Calculated properties

1. Al₆SSe₃Te₂, sheet: PET-MAD-S 1.6+D3(BJ) (machine-learned potential) (remark: doubtful: the cell and its end members may not have kept one structure) mixing enthalpy ΔH_mix with respect to Al₂TeSe and Al₂SSe in the same 2D structure -9.752 meV atom⁻¹